DFT results

4H-SiC (P63mc), interstitial C next to interstitial C, 4H polytype, charge +1, spin 1/2, about Cs symmetry, nucleus: C with 4 Si at 1.80 to 1.90 Å, 2.8 Å from the atom with the most spin, mean of 2 alike by PBEsol on HSE06 geometries → carbon-13 contact hyperfine coupling 15.6 MHz, dipolar part of the ¹³C hyperfine interaction, (A∥ − A_iso)/2 6.54 MHz, N↑ − N↓ in the atom's Voronoi cell 0.060 electrons
C (#227), carbon interstitial complexed with a carbon interstitial (C_i–C_i), charge -1, spin 1/2, about C1 symmetry, nucleus: C with 3 C at 1.28 to 1.41 Å, part of the defect, 2.36 Å from the atom with the most spin by DD-PBE0 on HSE06 geometries → carbon-13 contact hyperfine coupling 2.90 MHz, dipolar part of the ¹³C hyperfine interaction, (A∥ − A_iso)/2 0.62 MHz, N↑ − N↓ in the atom's Voronoi cell 0.002 electrons